Simulation summary

BaTaS3(21-30) surface (P63/mmc, #194), outermost layer half a layer of S, subsurface S (out of BaS), Ba (out of BaS), half a layer of S and 2 Ta; DFT-r2SCAN; mean of the two principal surface stresses (tension positive): -0.1 N/m